Simulation summary

monoclinic HfO₂ (P2₁/c), substitutional Rh on the Hf site, M_tot = 1 μ_B at q = 0, M_tot = 0 μ_B at q = -1 by r²SCAN (remark: such values missed their lab check) → lattice relaxation energy in charge state 0, starting from the relaxed structure of charge state -1 0.73 eV, Huang–Rhys S of the final charge state 0 after a vertical transition at the geometry of charge state -1 16, effective vibrational energy ħΩ of the charge 0 state along the 0/-1 configuration coordinate 36 meV, lattice relaxation energy in charge state -1, starting from the relaxed structure of charge state 0 0.80 eV, Huang–Rhys S of the final charge state -1 after a vertical transition at the geometry of charge state 0 17, effective vibrational energy ħΩ of the charge -1 state along the 0/-1 configuration coordinate 37 meV
α-quartz SiO2 (P3221), vanadium (V, which isn't a vacancy) on Si's site, net spin 0 μB at charge +1 and 1 μB at charge 0 by HISS (remark: such values missed their lab check) → lattice relaxation energy in charge state +1, starting from the relaxed structure of charge state 0 1.32 eV, Huang–Rhys S of the final charge state +1 after a vertical transition at the geometry of charge state 0 23, effective vibrational energy ħΩ of the charge +1 state along the +1/0 configuration coordinate 49 meV, lattice relaxation energy in charge state 0, starting from the relaxed structure of charge state +1 1.36 eV, Huang–Rhys S of the final charge state 0 after a vertical transition at the geometry of charge state +1 23, effective vibrational energy ħΩ of the charge 0 state along the +1/0 configuration coordinate 50 meV
beta-N₄Si₃ (P6₃/m), substitutional Ag on the Si site, M_tot = 4 μ_B at q = +1, M_tot = 3 μ_B at q = 0 by HSE (remark: the spin is unsure; such values missed their lab check) → lattice relaxation energy in charge state +1, starting from the relaxed structure of charge state 0 0.47 eV, Huang–Rhys S of the final charge state +1 after a vertical transition at the geometry of charge state 0 10, effective vibrational energy ħΩ of the charge +1 state along the +1/0 configuration coordinate 30 meV, lattice relaxation energy in charge state 0, starting from the relaxed structure of charge state +1 0.52 eV, Huang–Rhys S of the final charge state 0 after a vertical transition at the geometry of charge state +1 11, effective vibrational energy ħΩ of the charge 0 state along the +1/0 configuration coordinate 33 meV
wurtzite GaN (P63mc), Sn on Ga's site next to a vacancy of Ga, net spin 2 μB at charge 0 and 1 μB at charge -1 by HISS (remark: such values missed their lab check) → lattice relaxation energy in charge state 0, starting from the relaxed structure of charge state -1 0.71 eV, Huang–Rhys S of the final charge state 0 after a vertical transition at the geometry of charge state -1 16, effective vibrational energy ħΩ of the charge 0 state along the 0/-1 configuration coordinate 39 meV, lattice relaxation energy in charge state -1, starting from the relaxed structure of charge state 0 0.74 eV, Huang–Rhys S of the final charge state -1 after a vertical transition at the geometry of charge state 0 16, effective vibrational energy ħΩ of the charge -1 state along the 0/-1 configuration coordinate 41 meV
4H-CSi, substitutional Rh on the Si site, Si_h site, net magnetic moment 2 μB when the charge is -1 and 3 μB when it is -2 by HSE (remark: such values missed their lab check) → lattice relaxation energy in charge state -1, starting from the relaxed structure of charge state -2 0.30 eV, Huang–Rhys S of the final charge state -1 after a vertical transition at the geometry of charge state -2 4.0, effective vibrational energy ħΩ of the charge -1 state along the -1/-2 configuration coordinate 65 meV, lattice relaxation energy in charge state -2, starting from the relaxed structure of charge state -1 0.31 eV, Huang–Rhys S of the final charge state -2 after a vertical transition at the geometry of charge state -1 4.1, effective vibrational energy ħΩ of the charge -2 state along the -1/-2 configuration coordinate 67 meV
diamond cubic Si (Fd-3m), interstitial Mg, net spin 0 μB at charge +2 and 1 μB at charge +1 by HISS (remark: depends on the cell's size; such values missed their lab check) → lattice relaxation energy in charge state +2, starting from the relaxed structure of charge state +1 0.01 eV, Huang–Rhys S of the final charge state +2 after a vertical transition at the geometry of charge state +1 0.17, effective vibrational energy ħΩ of the charge +2 state along the +2/+1 configuration coordinate 33 meV, lattice relaxation energy in charge state +1, starting from the relaxed structure of charge state +2 0.01 eV, Huang–Rhys S of the final charge state +1 after a vertical transition at the geometry of charge state +2 0.16, effective vibrational energy ħΩ of the charge +1 state along the +2/+1 configuration coordinate 32 meV